| formula | case | functional | remark | result |
|---|---|---|---|---|
| gaseous Ta(NEt2)2 | name: bis(diethylamido)tantalum | ωB97M-V without VV10//ωB97X-D3(BJ) | not checked against measurements | mean static electronic polarizability volume α′ 28.0 Å3 |
| gas-phase dissociative electron attachment e⁻ + Nb(O)Me3 → NbMe3⁻ + O | - | ωB97M-V//ωB97X-D3(BJ) | not checked against measurements | thermochemical onset at 0 K 7.25 eV |
| gaseous RhCl3⁻ | quartet, anion of: rhodium trichloride | ωB97X-D3(BJ) | a ground state's spin is unsure | Hirshfeld charge of the rhodium atom 0.36 e; Hirshfeld atomic charge of each Cl -0.45 e; Hirshfeld spin density on Rh 2.41; Hirshfeld spin population on each Cl atom 0.20 |
| monoclinic HfO2 | N replacing O adjacent to a H interstitial defect (N_O–H_i), C1-symmetric defect at the 3-fold O site, q = 0 | HSE06 at r2SCAN's lattice | - | H···O distance from the defect H atom to the nearest acceptor it points toward 2.127 Å; d(N–H) at the defect 1.023 Å |
| methylated amorphous SiO2 (a model of SiOCH), with 2.8 Si-CH3 and 1.4 OH per nm² | reaction Ru(dmbd)(CO)3 → Ru(dmbd)(CO)2* + CO (Ru(dmbd)(CO)3 = tricarbonyl(2,3-dimethylbutadiene)ruthenium) at a full inhibitor layer of acetic acid (bound by AcOH + OH* → C2H3O2* + H2O; 0.7 per nm²), 1.45 nm² cell | r2SCAN+rVV10 | not checked against measurements; one patch of a glass that a learned potential made; the slab may have a lower form | reaction energy from the separated reactants to the adsorbed products 1.00 eV; E(separated products) − E(separated reactants) 1.22 eV |
| SiH3SiH* on Si-terminated TiSi2(021) (C49 phase, cell with a < c < b) | - | optB88-vdW//rev-vdW-DF2 | the same calculation in rev-vdW-DF2 missed its lab check | formation energy relative to SiH4(g) and H2(g) -0.70 eV |
| amorphous Zr2Al2O7 | reaction Zr-O + H2O → Zr-OH + H-O of one molecule with one Zr-O bond, at one 2.28 Å bond picked as typical, with the attacked Zr bonded to 8 O, and the leaving O to 2 Al and 2 Zr at angles of 99°, 102° and 135° to the bond | r2SCAN+rVV10 | a learned potential made the glass; the attacked bond doesn't fully break | calculated HOMO–LUMO gap of the product cell at Γ 3.93 eV |
| amorphous In-Zn-O with In:Zn = 1:2 | O atom (of those within 4 Å) whose 1s level changes most at an O vacancy holding one H (charge +1) | HSE06 ΔSCF on r2SCAN geometries | not checked against measurements; a learned potential made the glass; some sites include a lasting rearrangement of the glass | 1-sigma scatter of the oxygen 1s core-electron binding energy shift (ΔCEBE) across 6 sites 0.26 eV |